## YInSe2 (space group R-3m)
HSE06 with spin-orbit coupling results
ΔE_g (smallest vertical gap minus band gap, HSE06 with SOC): 0.88 eV
HSE06 energy gap without minus with spin-orbit interaction: 0.02 eV

## Ag3Sn2Ge3P6 (space group I-43m)
HSE06 with spin-orbit coupling results
ΔE_g (smallest vertical gap minus band gap, HSE06 with SOC): 0.04 eV
HSE06 energy gap without minus with spin-orbit interaction: 0.01 eV

## Cu2CdSiS4 (space group Pmn21)
HSE06 with spin-orbit coupling results
ΔE_g (smallest vertical gap minus band gap, HSE06 with SOC): 0.00 eV
HSE06 energy gap without minus with spin-orbit interaction: 0.01 eV

## ScSbS3 (space group P21/m)
HSE06 with spin-orbit coupling results
ΔE_g (smallest vertical gap minus band gap, HSE06 with SOC): 0.38 eV
HSE06 energy gap without minus with spin-orbit interaction: 0.02 eV

## Zr3Pt3Sb4 (space group I-43d)
HSE06 with spin-orbit coupling results
ΔE_g (smallest vertical gap minus band gap, HSE06 with SOC): 0.24 eV
HSE06 energy gap without minus with spin-orbit interaction: 0.07 eV

## Ag2HgSiTe2Se2 (space group C2)
HSE06 with spin-orbit coupling results
ΔE_g (smallest vertical gap minus band gap, HSE06 with SOC): 0.00 eV
HSE06 energy gap without minus with spin-orbit interaction: 0.15 eV

## SrMg2Sb2 (space group P-3m1)
HSE06 with spin-orbit coupling results
ΔE_g (smallest vertical gap minus band gap, HSE06 with SOC): 0.71 eV
HSE06 energy gap without minus with spin-orbit interaction: 0.23 eV

## Ag2HfTe3 (space group C2/m)
HSE06 with spin-orbit coupling results
ΔE_g (smallest vertical gap minus band gap, HSE06 with SOC): 0.21 eV
HSE06 energy gap without minus with spin-orbit interaction: 0.16 eV

## SrPbSe2 (space group P4/mmm)
HSE06 with spin-orbit coupling results
ΔE_g (smallest vertical gap minus band gap, HSE06 with SOC): 0.00 eV
HSE06 energy gap without minus with spin-orbit interaction: 0.78 eV

## Bi4SiSe7 (space group P-3m1)
HSE06 with spin-orbit coupling results
ΔE_g (smallest vertical gap minus band gap, HSE06 with SOC): 0.00 eV
HSE06 energy gap without minus with spin-orbit interaction: 0.58 eV

## CdSO3 (space group P21/c)
HSE06 with spin-orbit coupling results
ΔE_g (smallest vertical gap minus band gap, HSE06 with SOC): 0.31 eV
HSE06 energy gap without minus with spin-orbit interaction: 0.00 eV

## SrBi2O6 (space group P-31m)
HSE06 with spin-orbit coupling results
ΔE_g (smallest vertical gap minus band gap, HSE06 with SOC): 0.13 eV
HSE06 energy gap without minus with spin-orbit interaction: -0.04 eV